{"compound": "GaP", "system": "molybdenum replacing gallium, charge -1", "method": "PBEsol", "remark": "from a small supercell, whose images affect the defect strongly", "isotropic on-site force constant of Mo [eV/Å²]": 20.2}
{"compound": "zinc-blende BP", "system": "molybdenum replacing boron, charge +1, 2 unpaired electrons", "method": "r²SCAN", "isotropic on-site force constant of Mo [eV/Å²]": 22.6}
{"compound": "zinc-blende AlP", "system": "molybdenum replacing aluminum, charge +1, 2 unpaired electrons", "method": "HSE06", "isotropic on-site force constant of Mo [eV/Å²]": 15.9}
{"compound": "4H-SiC", "system": "molybdenum replacing silicon, 4H polytype, quasi-cubic (k) Si site, charge +2", "method": "HSE06", "remark": "from a small supercell, whose images affect the defect strongly", "on-site force constant of Mo along the softest direction [eV/Å²]": 29.9, "on-site force constant of Mo along the intermediate principal axis [eV/Å²]": 36.3, "largest eigenvalue of the on-site force-constant matrix of Mo [eV/Å²]": 36.3}